r²SCAN run on Cu₂SbSe₄ (P4̄2m) finished: NN Cu–Se separation = 2.39 Å, NN Sb–Se separation = 2.55 Å
r²SCAN run on CaMo2Si2C (P4/mmm) finished: NN Mo–C separation = 2.09 Å, smallest silicon–silicon separation d_min = 2.40 Å, NN Ca–C separation = 2.71 Å
r²SCAN run on Co2Pd5Pt5 (C2/m) finished: NN Co–Pt separation = 2.69 Å, NN Pd–Pt separation = 2.70 Å, smallest platinum–platinum separation d_min = 2.70 Å, NN Co–Pd separation = 2.71 Å
r²SCAN run on Nb₂IrAu (P4/mmm) finished: NN Nb–Ir separation = 2.78 Å, smallest gold–gold separation d_min = 2.84 Å
r²SCAN+U run on Rb₃PuF₇ (Cm) finished: NN Pu–F separation = 2.22 Å, NN Rb–F separation = 2.75 Å
r²SCAN+rVV10 run on C₁₂H₁₆Cl₃N₈Ru (C2/c) finished: NN N–H separation = 1.02 Å, NN C–H separation = 1.08 Å, NN C–N separation = 1.33 Å, NN Ru–N separation = 2.06 Å, NN H–Cl separation = 2.16 Å, NN Ru–Cl separation = 2.34 Å
r²SCAN run on SrIr3Si7 (R-3c) finished: NN Ir–Si separation = 2.44 Å, NN Sr–Ir separation = 3.11 Å
r²SCAN+U+rVV10 run on CsMnSbCl₆ (P312) finished: NN Mn–Cl separation = 2.55 Å, NN Sb–Cl separation = 2.66 Å, NN Cs–Cl separation = 3.43 Å